Computed values

compound & symmetry & functional & theoretical direct gap Eg^dir [eV] \\
\hline
Tl2Mo4O13 & R3 & r2SCAN+U & 2.13 \\